First-principles data

Task: estimate the r2SCAN on r2SCAN+rVV10 geometries result for a surface Ta atom (bonded to 5 N, and to C of the adsorbate; 0.5 Å below the adsorbate-free surface's top heavy atom) beside reacted acetylacetone (enol) (split into C5H7O (on Ta) and OH (on Ta)) on TaN(100) (cubic, clean, distorted) (at a coverage of 0.65/nm²) (remark: the thin slab distorts; the surface is metastable, as it has a lower form; other products may be lower).
Answer: net Bader charge of the tantalum atom in the ground state 1.88 e and Bader charge of Ta with the core hole (hole charge included) 1.38 e

Q: What does r2SCAN give for a Ta atom (bonded to 6 N at 2.13 to 2.37 Å; 4.3 Å into the electrode from the electrode's outer plane) in a stack of monoclinic HfO2(001) sandwiched between TaN(001) electrodes (remark: one small model of the interface; the stack has a lower, rebuilt form)?
A: The ground-state net Bader charge on the tantalum atom is 1.97 e.